## Fe4Ni5Zn (space group C2/m)
r2SCAN meta-GGA results
modulus of elasticity in shear: 76 GPa
Young's modulus: 199 GPa

## AgMg2GaS4 (space group I-42m), (102) surface
the study of adsorption in HSE06+D4 (starting from r2SCAN's structures) results
energy of adsorption of CO from the D4-corrected HSE06 hybrid functional: -0.59 eV

## Mg3InN (space group Pm-3m)
HSE06 hybrid DFT results
calculated electronic band gap: 0.00 eV

## HoGeSi (space group Cmcm)
r2SCAN meta-GGA results
heat of formation: -0.60 eV/atom

## TaBa2O4 (space group I4/mmm)
r2SCAN meta-GGA results
crystal elongation from the Wulff construction: 1
flatness of the equilibrium crystal habit: 1.78
dominant facet family's share of the equilibrium crystal shape (ECS) area: 43 %
⟨γ⟩_Wulff: 0.613 J/m²
E_f of a 5 nm nanoparticle: -2.965 eV/atom
sphericity of the equilibrium crystal shape: 0.87

## Li2CN2 (space group I4/mmm)
r2SCAN+rVV10 results
heat of formation: -0.78 eV/atom

## 1T-MoS2 (space group P-3m1)
r2SCAN+rVV10 results
total magnetic moment per atom: 0.00 μB/atom

## Ti3ON3 (space group I-43m), (100) slab
r2SCAN meta-GGA results
work function φ: 3.91 eV

## NZP-type BaTi4P6O24, substitutional Rb on the Ba site (Rb_Ba)
r2SCAN, against HSE06's band edges results
acceptor energy level EA measured from the top of the valence band: 1.02 eV
depth of the defect's deepest level from the nearer band edge: 1.02 eV
defect-related photoluminescence (PL) peak energy: 2.37 eV
classical capture barrier: 1.12 eV

## Mo8RhSc15O48 (space group Fmm2), (010) slab
r2SCAN meta-GGA results
remark: may be polar
surface energy σ: 1.01 J/m²

## Sc2FeGa8 (space group P4/mmm)
r2SCAN meta-GGA results
E_form of the lowest-energy stoichiometric antisite pair: 1.62 eV

## Hf5Ge2Si2 (space group Pnma)
r2SCAN meta-GGA results
heat of formation: -0.82 eV/atom